DFT results

formula, space group, system, theory, remark, result
orthorhombic Cu2GeMnS4, -, "neutral interstitial H atom (H_i), 32-atom supercell, referenced to the pure elements", PBEsol, -, defect formation energy 0.53 eV
ordered In0.2Ga0.8P (100) surface, "I-4m2, no. 119", 5.9 Å slab, HSE06, -, calculated band gap E_g 0.95 eV
As3Ra, "C2/m, no. 12", "Cs on the Ra site (Cs_Ra), sublattice concentration 1/8", r2SCAN+SOC, doubtful: it includes the strain energy of another functional's geometry, energy of substitution 1.49 eV
Ti2ZnN, P63/mmc, "Sb substituting for Zn, 1 in 8", PBEsol, -, density of electronic states g(E) within roughly 0.4 eV on either side of the Fermi level 0.479 states/eV per atom
CsTl2NbTe4, I-42m, "(001) surface, 13.5 Å film", PBEsol, -, IP 5.19 eV
Hf5GaSb3, P63/mcm, "Ge substituting for Ga, 1 in 4", r2SCAN+SOC, -, density of electronic states g(E) within roughly 0.4 eV on either side of the Fermi level 0.366 states/eV per atom
AsAuKRb, "Ama2, no. 40", -, LDA, doubtful: it includes the strain energy of another functional's geometry, formation energy from the elements -0.50 eV per atom
PtPd3P, C2/m, "(100) surface, 10.9 Å film", PBEsol, -, work function φ 4.82 eV
B2La, "P6/mmm, no. 191", -, PET-OMat-S (machine-learned potential), -, stiffness matrix element C44 165.6 GPa; VRH Poisson's ratio 0.138; polycrystalline longitudinal elastic wave velocity v_l 7.062 km/s; polycrystalline transverse sound velocity 4.576 km/s; θ_D from the mean sound velocity 624.4 K
Ge3Ni4Y2Zn, "C222, no. 21", "Al on the Ni site (Al_Ni) (site 2 of 3), sublattice concentration 1/12", r2SCAN, -, density of electronic states g(E) within roughly 0.4 eV on either side of the Fermi level 0.540 states/eV per atom
C15 Pt2Pu, -, "neutral Pu vacancy (V_Pu), simulation box of 24 atoms", PBEsol, -, density of electronic states g(E) within roughly 0.4 eV on either side of the Fermi level 2.267 states/eV per atom; spin polarization P close to the Fermi level 75.40 %; net spin magnetic moment per cell 35.79 μ_B; largest local spin magnetic moment μ_spin 4.931 μ_B
YbPdBi, F-43m, "neutral Yb interstitial, 24-atom cell", MS-PBEl, doubtful, density of electronic states g(E) within roughly 0.4 eV on either side of the Fermi level 0.548 states/eV per atom